Relaxed structures from a DFT study of these cases:
- N on O's site with added H near the interface of amorphous HfO2 on amorphous InGa3Zn2O8
- N on O's site near the interface of amorphous HfO2 on amorphous InGa3Zn2O8

They can include metastable forms and reference structures, such as a clean host or a free molecule. Learned potentials proposed many of the starting structures, and made any amorphous part.

A periodic cell (Ga30HHf40In10NO159Zn20), relaxed in r2SCAN:
261
Lattice="11 0 0 0 11 0 0 0 25.96" pbc="T T T"
O 6.312 8.387 0.002
Ga 0.87 4.843 0.192
O 0.615 1.307 0.356
Ga 1.82 9.332 0.551
O 4.515 5.739 0.719
O 4.296 10.974 0.653
O 0.593 7.987 0.783
O 10.269 5.818 0.944
O 3.465 8.453 0.909
Zn 4.766 1.877 0.987
In 9.716 2.434 1.076
O 7.686 9.964 1.333
Zn 7.269 0.85 1.725
O 1.83 5.493 1.68
O 7.172 5.854 1.708
Zn 7.083 7.962 1.79
In 9.773 9.827 1.834
O 1.012 10.34 1.92
Ga 1.378 1.277 2.116
O 6.232 2.59 2.128
Zn 5.741 4.545 2.138
Ga 4.506 9.762 2.094
O 3.139 2.003 2.154
Ga 0.502 6.757 2.269
O 9.051 7.785 2.308
O 0.57 3.017 2.361
In 3.465 6.758 2.449
O 9.329 0.869 2.474
O 8.889 3.713 2.545
Ga 8.888 5.596 2.524
Zn 2.612 3.819 2.667
O 5.236 8.065 2.853
O 5.749 0.045 2.996
O 1.693 7.848 3.154
O 4.22 4.879 3.341
O 3.319 10.152 3.454
Zn 7.587 2.813 3.64
O 10.576 5.783 3.555
Zn 4.023 0.99 3.693
Ga 1.483 9.656 3.724
Ga 0.139 4.047 3.873
O 10.292 9.644 3.983
O 1.157 0.749 4.05
O 8.149 6.064 4.261
In 10.07 0.789 4.521
O 1.877 4.242 4.528
In 9.057 7.946 4.477
Ga 6.732 10.649 4.481
Ga 5.461 7.867 4.708
O 7.106 8.884 4.669
O 3.477 6.883 4.831
O 7.995 0.989 4.926
O 10.203 2.954 5.017
O 6.526 3.619 4.973
Ga 3.433 5.036 5.114
O 3.662 1.964 5.245
Ga 7.209 5.184 5.536
O 1.606 9.312 5.578
O 5.919 6.456 5.753
O 5.876 0.211 6.003
In 1.883 1.259 6.013
Zn 5.056 2.917 6.099
Ga 2.754 8.015 6.073
O 4.553 8.683 6.296
O 9.709 7.909 6.447
O 10.824 0.313 6.562
Zn 0.007 9.306 6.678
Ga 7.46 1.111 6.793
Ga 10.373 3.402 6.798
O 4.034 4.542 6.78
O 10.585 5.182 7.145
Ga 4.723 10.353 7.107
O 8.019 5.101 7.204
O 1.011 2.679 7.288
O 3.023 0.02 7.379
Zn 5.65 7.254 7.441
O 9.059 2.242 7.512
O 6.286 2.36 7.476
Ga 9.146 6.559 7.565
O 2.028 7.426 7.658
O 8.312 10.697 7.773
Ga 9.908 0.608 8.222
Zn 0.968 5.84 8.173
O 7.432 7.548 8.269
O 5.752 10.172 8.598
In 7.713 3.596 8.734
Ga 4.213 4.705 8.68
O 0.356 9.795 8.66
Ga 7.466 9.342 8.816
O 4.535 6.714 8.909
Ga 2.155 10.369 8.877
Zn 1.708 2.701 8.991
Zn 5.388 1.679 9.085
O 3.715 2.931 9.087
O 10.187 6.871 9.184
O 5.981 4.65 9.362
Ga 2.827 7.414 9.398
O 2.363 5.488 9.539
O 3.382 9.195 9.578
O 7.148 1.942 9.842
O 1.877 0.816 9.921
O 9.431 3.906 9.982
Ga 10.711 8.638 10.005
O 9.897 0.946 10.073
In 6.364 6.558 10.198
O 8.925 9.202 10.159
Ga 9.661 5.645 10.515
O 6.459 8.774 10.518
Ga 4.881 9.89 10.54
O 4.733 0.703 10.568
O 1.321 7.813 10.59
O 1.297 3.171 10.802
Ga 8.265 1.224 10.979
Zn 0.493 0.42 11.149
In 3.312 2.07 11.117
Ga 1.93 4.923 11.357
N 8.035 5.918 11.402
O 3.571 4.077 11.724
O 0.054 5.312 11.681
Ga 7.873 9.207 11.696
O 0.066 9.607 11.838
O 5.149 6.606 11.92
In 10.465 3.099 11.957
H 8.069 6.658 12.113
O 7.58 10.954 12.181
O 4.597 9.448 12.322
O 8.44 2.319 12.465
Zn 7.827 4.27 12.507
Ga 1.152 8.086 12.471
Ga 4.849 4.979 12.595
O 2.098 6.363 12.797
O 2.976 1.084 12.896
O 0.139 1.273 12.893
Zn 5.703 8.073 13.11
O 7.695 8.154 13.138
O 6.132 3.867 13.275
O 10.623 7.456 13.408
Zn 10.359 10.466 13.431
O 1.15 3.717 13.454
Zn 3.477 10.293 13.533
O 9.485 4.378 13.703
Hf 0.196 5.538 13.84
O 2.164 8.693 13.989
Hf 7.385 0.997 14.075
Hf 1.798 2.014 14.171
O 4.214 5.28 14.361
Zn 9.069 7.722 14.506
Hf 3.155 6.954 14.644
O 8.822 10.784 14.634
O 4.955 7.923 14.895
O 5.699 1.899 14.976
O 0.247 10.478 15.132
O 6.173 10.51 15.216
O 8.552 2.216 15.304
Hf 5.282 3.845 15.261
O 1.609 5.765 15.307
O 3.03 10.886 15.365
O 3.162 2.891 15.49
O 10.023 5.953 15.613
O 7.042 4.966 15.706
Hf 8.915 4.211 15.777
O 0.689 1.867 15.861
Hf 9.944 0.829 16.08
O 8.056 7.998 16.067
Hf 1.571 9.447 16.139
Hf 4.721 0.585 16.29
Hf 6.185 8.758 16.348
O 2.718 7.695 16.56
O 10.981 8.096 16.781
O 10.951 4.03 16.947
Hf 0.623 6.17 17.033
Hf 1.881 2.979 17.189
O 5.27 3.996 17.258
O 4.723 9.766 17.438
O 9.917 10.397 17.53
O 5.492 7.193 17.582
O 6.04 1.157 17.725
O 8.425 4.277 17.727
Hf 9.088 8.488 17.797
O 3.51 1.77 17.863
O 9.572 1.845 17.863
Hf 6.767 5.546 17.881
O 2.083 10.138 17.881
O 2.147 4.843 17.982
O 7.329 9.569 18.029
Hf 3.673 8.062 18.401
O 1.06 1.798 18.665
O 8.204 6.811 18.669
Hf 5.275 2.767 18.895
Hf 10.089 3.638 18.857
O 10.749 5.746 18.87
O 1.692 7.538 19.014
Hf 10.17 0.462 19.239
Hf 2.696 0.478 19.345
Hf 6.567 10.998 19.36
O 6.145 4.673 19.562
O 3.859 6.396 19.631
O 10.12 8.396 19.572
O 6.982 2.07 19.862
Hf 1.801 5.634 19.904
O 4.673 0.923 20.018
O 3.457 9.42 20
O 8.882 4.499 20.239
O 0.825 10.735 20.186
O 8.476 10.805 20.157
O 0.749 3.926 20.314
Hf 9.458 6.463 20.435
O 9.889 2.091 20.463
O 4.149 3.424 20.459
Hf 0.916 8.738 20.537
O 6.223 9.787 21.011
O 2.374 1.583 21.151
Hf 4.739 5.31 21.21
Hf 7.627 3.304 21.309
O 0.404 6.757 21.27
O 8.081 7.674 21.325
Hf 0.581 2.329 21.527
O 2.671 5.597 21.737
Hf 4.411 9.045 21.853
Hf 8.184 9.611 21.853
Hf 4.202 2.009 22.048
O 5.319 7.184 21.995
O 10.323 9.451 21.965
O 6.628 4.9 22.056
O 2.317 8.428 22.088
O 9.135 5.678 22.442
O 6.219 2.147 22.511
O 4.22 10.954 22.521
O 4.231 3.978 22.924
O 8.692 2.828 22.962
Hf 7.265 6.668 22.955
O 0.472 3.49 23.133
Hf 1.652 6.759 23.077
O 0.452 0.939 23.223
O 7.276 8.69 23.523
O 8.727 10.755 23.517
Hf 10.722 10.155 23.78
Hf 9.643 4.396 23.906
O 3.174 1.702 24.032
O 0.352 8.191 23.966
O 4.297 8.909 24.004
Hf 7.101 2.191 24.408
O 3.12 6.364 24.395
O 0.329 5.783 24.509
O 5.814 5.967 24.471
Hf 3.929 10.841 24.557
O 6.075 0.293 24.665
Hf 1.266 2.185 24.663
O 8.522 6.482 24.716
Hf 4.147 4.486 24.818
O 1.916 10.265 24.942
O 8.046 3.885 25.123
Hf 7.521 9.976 25.169
O 5.423 2.992 25.401
Hf 10.207 7.348 25.4
Hf 4.659 7.454 25.363
O 10.683 3.488 25.527
O 2.337 3.818 25.483
O 9.634 9.401 25.537
Zn 7.199 5.456 25.817
O 8.204 1.232 25.872

A periodic cell (Ga30HHf40In10NO159Zn20, charge +1, net moment 1 μB), relaxed in r2SCAN:
261
Lattice="11 0 0 0 11 0 0 0 25.96" pbc="T T T"
O 6.288 8.386 0.003
Ga 0.867 4.836 0.199
O 0.627 1.322 0.376
Ga 1.81 9.353 0.55
O 4.519 5.731 0.731
O 4.275 10.98 0.656
O 0.508 8.071 0.836
O 3.445 8.448 0.906
Zn 4.771 1.878 0.983
O 10.275 5.828 0.951
In 9.734 2.431 1.087
O 7.701 9.953 1.318
Zn 7.286 0.844 1.71
O 1.832 5.507 1.68
O 7.177 5.854 1.711
Zn 7.078 7.963 1.778
In 9.792 9.801 1.819
O 1.051 10.365 1.941
Ga 1.406 1.289 2.123
O 6.223 2.612 2.137
Zn 5.71 4.563 2.077
Ga 4.496 9.765 2.087
O 3.159 2.019 2.172
Ga 0.51 6.774 2.272
O 9.025 7.772 2.333
O 0.595 3.033 2.371
O 9.344 0.851 2.461
Ga 8.895 5.608 2.526
In 3.47 6.755 2.455
O 8.906 3.72 2.554
Zn 2.629 3.831 2.696
O 5.229 8.07 2.85
O 5.771 0.049 2.967
O 1.717 7.853 3.156
O 4.238 4.884 3.372
O 3.354 10.159 3.488
Zn 7.556 2.862 3.616
O 10.59 5.799 3.562
Zn 4.064 1.008 3.694
Ga 1.514 9.661 3.728
Ga 0.155 4.066 3.871
O 10.302 9.636 3.984
O 1.173 0.758 4.061
O 8.177 6.041 4.293
In 10.082 0.788 4.492
In 9.052 7.946 4.483
Ga 6.744 10.643 4.452
O 1.888 4.251 4.569
Ga 5.446 7.871 4.7
O 7.094 8.88 4.694
O 8.014 0.974 4.914
O 3.47 6.882 4.864
O 10.233 2.957 5.018
O 6.625 3.543 5.109
O 3.692 1.998 5.241
Ga 3.46 5.032 5.154
Ga 7.214 5.184 5.552
O 1.611 9.312 5.589
O 5.887 6.425 5.71
O 5.856 0.25 5.951
In 1.903 1.297 5.987
Ga 2.745 8.011 6.098
Zn 5.068 2.908 6.159
O 4.559 8.689 6.325
O 9.717 7.908 6.454
O 10.806 0.341 6.553
Ga 7.437 1.128 6.732
Zn 10.993 9.332 6.651
Ga 10.429 3.396 6.783
O 4.072 4.526 6.839
Ga 4.713 10.39 7.071
O 1.054 2.685 7.3
O 10.518 5.146 7.268
O 7.922 5.191 7.288
O 3.015 0.049 7.358
Zn 5.624 7.231 7.394
O 6.306 2.328 7.573
O 9.081 2.321 7.566
Ga 9.117 6.608 7.601
O 2.035 7.4 7.683
O 8.284 10.771 7.748
Ga 9.902 0.628 8.195
Zn 0.954 5.841 8.207
O 7.373 7.652 8.219
O 0.38 9.805 8.636
O 5.734 10.412 8.592
In 7.692 3.594 8.679
Ga 4.202 4.65 8.765
Ga 7.413 9.436 8.799
Ga 2.171 10.344 8.842
O 4.54 6.646 8.885
Zn 1.755 2.644 9.008
O 3.756 2.859 9.14
Zn 5.451 1.546 9.163
O 10.198 6.887 9.193
Ga 2.833 7.386 9.421
O 3.436 9.177 9.506
O 6.005 4.598 9.594
O 2.362 5.454 9.575
O 1.942 0.762 9.95
O 9.911 0.995 10.036
Ga 10.712 8.677 9.986
O 8.936 9.353 10.045
O 7.188 2.009 10.084
In 6.318 6.64 10.145
O 8.894 4.118 10.462
O 6.399 8.873 10.467
O 1.333 7.828 10.594
Ga 4.831 9.92 10.584
Ga 9.621 5.822 10.657
O 4.846 0.734 10.783
O 1.153 3.131 10.764
Ga 8.315 0.889 11.015
Zn 0.496 0.419 11.128
N 8.219 6.943 11.124
In 3.293 2.004 11.193
Ga 1.866 4.808 11.382
Zn 7.189 3.416 11.537
Ga 7.947 8.835 11.615
O 3.556 4.034 11.681
O 0.018 5.313 11.698
O 0.055 9.584 11.847
O 5.112 6.68 11.862
In 10.27 3.12 12.009
O 4.409 9.404 12.296
O 7.782 10.602 12.251
O 8.308 2.05 12.516
Ga 4.749 5.061 12.528
Ga 1.148 8.041 12.485
O 10.968 1.28 12.802
O 2.122 6.321 12.825
O 2.784 0.947 12.905
O 6.275 4.153 12.974
Zn 5.511 8.129 13.134
O 1.295 3.697 13.348
H 7.641 7.141 13.265
O 10.615 7.401 13.437
O 7.51 8.098 13.358
Zn 10.349 10.441 13.443
Zn 3.411 10.24 13.606
O 9.708 4.177 13.802
Hf 0.277 5.472 13.872
Hf 7.419 0.822 14.115
Hf 1.552 1.918 14.118
O 2.111 8.616 14.051
O 4.315 5.244 14.372
O 5.727 2.022 14.717
Hf 3.169 6.908 14.713
O 8.918 10.647 14.75
Zn 9.439 7.698 14.921
O 4.907 7.952 14.951
O 0.527 10.799 15.043
Hf 5.753 4.017 15.053
O 6.12 10.595 15.246
O 8.462 2.114 15.352
O 1.677 5.644 15.376
O 3.017 2.413 15.506
O 3.292 10.572 15.507
O 7.348 5.048 15.593
O 10.128 5.899 15.639
O 0.366 2.204 15.761
Hf 9.151 4.065 15.821
Hf 9.939 0.833 16.125
Hf 4.6 0.971 16.125
O 8.012 7.968 16.124
Hf 1.585 9.473 16.141
Hf 6.163 8.856 16.42
O 2.678 7.669 16.599
O 10.933 8.107 16.613
O 5.41 3.937 17.031
O 10.978 4.113 17.086
Hf 0.71 6.199 17.105
Hf 1.825 2.986 17.161
O 5.493 7.171 17.522
O 10.11 10.377 17.524
O 5.951 1.195 17.611
O 8.447 4.266 17.718
Hf 6.846 5.6 17.816
Hf 9.1 8.518 17.818
O 9.518 1.835 17.89
O 3.497 1.869 17.895
O 4.91 9.708 17.869
O 7.452 9.679 17.934
O 2.131 10.109 17.883
O 2.199 4.827 18.018
Hf 3.684 8.071 18.432
O 1.039 1.771 18.562
O 8.226 6.843 18.681
Hf 5.272 2.831 18.808
Hf 10.059 3.646 18.916
O 10.75 5.767 18.91
O 1.649 7.507 18.965
Hf 6.415 10.955 19.246
Hf 10.09 0.432 19.27
Hf 2.675 0.496 19.328
O 6.075 4.753 19.427
O 10.148 8.426 19.561
O 3.844 6.459 19.677
O 6.92 2.081 19.796
Hf 1.788 5.618 19.934
O 4.63 0.923 19.99
O 3.259 9.409 20.079
O 8.377 10.799 20.118
O 0.786 10.777 20.185
O 0.734 3.901 20.32
O 8.847 4.524 20.266
O 4.185 3.436 20.436
O 9.86 2.088 20.476
Hf 9.469 6.49 20.463
Hf 0.979 8.765 20.527
O 6.146 9.748 20.938
O 2.361 1.609 21.129
Hf 4.746 5.316 21.191
Hf 7.614 3.246 21.293
O 0.42 6.781 21.271
O 8.059 7.683 21.314
Hf 0.56 2.298 21.549
O 2.667 5.584 21.751
Hf 8.114 9.625 21.818
Hf 4.373 9.037 21.867
O 10.281 9.465 21.936
Hf 4.206 2.008 22.012
O 6.645 4.894 21.985
O 5.301 7.175 22.016
O 2.29 8.429 22.149
O 6.226 2.13 22.498
O 9.149 5.716 22.471
O 4.219 10.956 22.515
O 8.702 2.814 22.944
O 4.248 3.969 22.906
Hf 7.243 6.672 22.949
O 0.479 3.484 23.134
Hf 1.633 6.752 23.089
O 0.431 0.934 23.23
O 7.209 8.7 23.491
O 8.677 10.759 23.49
Hf 10.673 10.146 23.749
Hf 9.651 4.382 23.885
O 3.169 1.711 24.015
O 0.332 8.194 23.969
O 4.28 8.915 24.011
Hf 7.103 2.192 24.407
O 3.106 6.352 24.408
O 0.316 5.783 24.52
O 5.798 5.957 24.464
Hf 3.921 10.853 24.554
O 6.067 0.303 24.682
Hf 1.27 2.175 24.67
O 8.48 6.559 24.733
Hf 4.143 4.474 24.795
O 1.914 10.285 24.945
O 8.028 3.919 25.069
Hf 7.499 9.956 25.151
O 5.423 2.992 25.401
Hf 10.19 7.349 25.398
Hf 4.638 7.45 25.357
O 10.673 3.488 25.526
O 2.332 3.814 25.481
O 9.602 9.408 25.502
Zn 7.199 5.477 25.813
O 8.206 1.268 25.88

A periodic cell (Ga30HHf40In10NO159Zn20, charge +2), relaxed in r2SCAN:
261
Lattice="11 0 0 0 11 0 0 0 25.96" pbc="T T T"
O 6.29 8.395 0
Ga 0.865 4.847 0.197
O 0.624 1.329 0.387
Ga 1.805 9.365 0.559
O 4.516 5.737 0.733
O 4.278 10.986 0.665
O 0.492 8.093 0.849
O 3.44 8.455 0.912
Zn 4.768 1.884 0.987
O 10.272 5.844 0.956
In 9.734 2.432 1.09
O 7.705 9.957 1.318
Zn 7.284 0.845 1.711
O 1.824 5.514 1.684
O 7.177 5.858 1.71
Zn 7.079 7.968 1.776
In 9.79 9.798 1.833
O 1.046 10.372 1.961
Ga 1.402 1.291 2.132
O 6.222 2.617 2.14
Zn 5.704 4.569 2.066
Ga 4.492 9.769 2.094
O 3.156 2.02 2.183
Ga 0.504 6.784 2.278
O 0.592 3.03 2.387
In 3.465 6.76 2.45
O 9.019 7.78 2.357
O 9.343 0.853 2.472
Ga 8.896 5.621 2.523
O 8.918 3.729 2.562
Zn 2.611 3.835 2.692
O 5.23 8.072 2.853
O 5.771 0.05 2.978
O 1.714 7.859 3.164
O 4.228 4.878 3.368
O 3.354 10.16 3.504
Zn 7.552 2.877 3.606
O 10.589 5.809 3.573
Zn 4.061 1.011 3.698
Ga 1.515 9.664 3.743
Ga 0.137 4.069 3.874
O 10.289 9.636 4.021
O 1.166 0.76 4.086
O 8.177 6.043 4.295
In 10.076 0.792 4.5
In 9.048 7.941 4.514
Ga 6.741 10.635 4.46
O 1.872 4.247 4.583
Ga 5.442 7.865 4.699
O 7.087 8.875 4.726
O 8.011 0.964 4.93
O 3.468 6.877 4.86
O 10.21 2.974 5.037
O 6.634 3.534 5.12
Ga 3.451 5.029 5.139
O 3.693 1.988 5.257
Ga 7.218 5.183 5.546
O 1.596 9.3 5.607
O 5.881 6.413 5.707
O 5.848 0.24 5.965
In 1.896 1.32 6
Zn 5.062 2.924 6.147
Ga 2.735 7.998 6.092
O 4.545 8.677 6.332
O 9.684 7.899 6.517
O 10.81 0.346 6.585
Ga 7.417 1.134 6.729
Zn 10.974 9.325 6.654
Ga 10.396 3.406 6.799
O 4.044 4.532 6.841
Ga 4.693 10.38 7.066
O 1.052 2.741 7.293
O 7.935 5.178 7.278
O 2.999 0.038 7.376
O 10.503 5.144 7.38
Zn 5.588 7.201 7.386
O 6.285 2.331 7.574
O 9.06 2.321 7.587
Ga 9.115 6.588 7.674
O 2.028 7.357 7.678
O 8.261 10.759 7.747
Zn 1.092 5.698 8.097
Ga 9.874 0.625 8.192
O 7.332 7.584 8.277
O 5.711 10.347 8.601
In 7.668 3.617 8.672
Ga 7.39 9.398 8.736
O 0.356 9.759 8.659
Ga 4.173 4.641 8.762
Ga 2.143 10.327 8.846
O 4.507 6.651 8.879
Zn 1.716 2.626 9.013
Zn 5.39 1.577 9.138
O 3.72 2.854 9.141
O 9.976 6.925 9.38
Ga 2.806 7.368 9.429
O 5.968 4.605 9.592
O 2.373 5.415 9.572
O 3.384 9.166 9.577
O 1.887 0.757 9.933
O 9.87 0.975 10.033
Ga 10.695 8.653 10.021
O 7.128 2.054 10.079
O 8.885 9.318 10.063
In 6.255 6.629 10.161
O 6.386 8.798 10.441
O 8.777 4.212 10.493
O 1.312 7.766 10.599
Ga 4.824 9.912 10.568
O 4.795 0.725 10.726
O 1.112 3.117 10.77
Ga 9.534 5.87 10.83
Ga 8.298 1.015 11.014
Zn 0.459 0.409 11.127
In 3.241 1.967 11.197
Ga 1.843 4.784 11.373
Zn 7.104 3.434 11.519
Ga 7.843 9.123 11.555
O 3.518 3.98 11.705
O -0.001 5.284 11.728
N 7.918 6.508 11.755
O 4.943 6.664 11.815
O 0.032 9.552 11.836
In 10.264 3.138 12.07
O 7.636 10.759 12.249
H 7.608 5.736 12.358
O 4.681 9.489 12.357
O 8.304 2.138 12.517
Ga 4.67 5.044 12.547
Ga 1.168 8.002 12.479
O 7.788 7.655 12.675
O 10.937 1.258 12.793
O 2.129 6.27 12.83
O 2.751 0.871 12.89
O 6.28 4.257 12.964
Zn 5.585 7.988 13.07
O 1.264 3.64 13.374
O 10.646 7.359 13.417
Zn 10.393 10.414 13.463
Zn 3.509 10.211 13.602
O 9.695 4.21 13.834
Hf 0.323 5.439 13.907
O 2.172 8.612 13.99
Hf 7.388 0.879 14.143
Hf 1.535 1.842 14.136
O 4.31 5.235 14.396
O 5.701 2.069 14.71
Hf 3.207 6.927 14.721
O 8.921 10.69 14.692
Zn 9.372 7.566 14.806
O 5.018 7.921 14.881
O 0.567 10.832 15.035
Hf 5.785 4.056 15.077
O 6.135 10.633 15.255
O 8.431 2.138 15.376
O 1.718 5.668 15.399
O 2.981 2.374 15.506
O 3.332 10.552 15.501
O 7.38 5.078 15.618
O 0.314 2.238 15.743
O 10.154 5.904 15.662
Hf 9.182 4.059 15.859
O 8.036 8.069 15.987
Hf 9.927 0.843 16.119
Hf 4.586 0.994 16.133
Hf 1.606 9.485 16.157
Hf 6.175 8.88 16.421
O 2.76 7.722 16.577
O 10.994 8.11 16.619
O 5.414 3.953 17.035
O 10.99 4.124 17.105
Hf 0.73 6.208 17.13
Hf 1.819 2.993 17.163
O 5.522 7.181 17.505
O 10.135 10.383 17.496
O 5.951 1.205 17.605
O 8.451 4.255 17.739
Hf 6.856 5.593 17.831
Hf 9.141 8.515 17.759
O 9.519 1.833 17.884
O 3.502 1.884 17.895
O 4.933 9.715 17.886
O 7.48 9.669 17.908
O 2.133 10.144 17.876
O 2.215 4.825 18.025
Hf 3.714 8.068 18.447
O 1.04 1.783 18.555
O 8.258 6.854 18.616
Hf 5.276 2.834 18.822
Hf 10.069 3.644 18.938
O 10.763 5.769 18.92
O 1.671 7.501 18.942
Hf 6.418 10.951 19.234
Hf 10.091 0.423 19.262
Hf 2.681 0.513 19.338
O 6.091 4.748 19.443
O 10.161 8.445 19.522
O 3.864 6.457 19.678
O 6.924 2.082 19.796
Hf 1.799 5.614 19.943
O 4.636 0.931 19.985
O 3.258 9.414 20.07
O 8.376 10.799 20.102
O 0.791 10.784 20.181
O 0.742 3.901 20.33
O 8.857 4.537 20.275
O 4.187 3.443 20.443
O 9.87 2.082 20.469
Hf 9.479 6.505 20.459
Hf 0.99 8.772 20.513
O 6.143 9.754 20.926
O 2.364 1.615 21.132
Hf 4.753 5.321 21.21
Hf 7.61 3.254 21.294
O 0.429 6.797 21.259
O 8.052 7.687 21.29
Hf 0.56 2.293 21.56
O 2.672 5.597 21.757
Hf 8.112 9.629 21.806
Hf 4.375 9.047 21.873
O 10.278 9.464 21.922
Hf 4.207 2.017 22.024
O 6.651 4.902 21.995
O 5.302 7.185 22.019
O 2.293 8.44 22.142
O 6.228 2.142 22.5
O 9.164 5.741 22.471
O 4.223 10.966 22.518
O 8.708 2.825 22.935
O 4.249 3.978 22.912
Hf 7.249 6.683 22.949
O 0.484 3.486 23.14
Hf 1.637 6.766 23.094
O 0.434 0.937 23.235
O 7.21 8.709 23.481
O 8.675 10.766 23.478
Hf 10.665 10.151 23.739
Hf 9.656 4.39 23.88
O 3.171 1.719 24.019
O 0.339 8.206 23.969
O 4.28 8.924 24.012
Hf 7.104 2.202 24.41
O 3.105 6.361 24.412
O 0.319 5.793 24.521
O 5.799 5.968 24.466
Hf 3.924 10.862 24.561
O 6.069 0.312 24.686
Hf 1.271 2.179 24.68
O 8.48 6.574 24.734
Hf 4.143 4.482 24.804
O 1.92 10.299 24.958
O 8.03 3.931 25.061
Hf 7.501 9.961 25.147
O 5.424 3.001 25.408
Hf 10.191 7.36 25.396
Hf 4.639 7.46 25.357
O 10.672 3.498 25.53
O 2.332 3.819 25.49
O 9.598 9.415 25.493
Zn 7.203 5.486 25.811
O 8.208 1.278 25.884
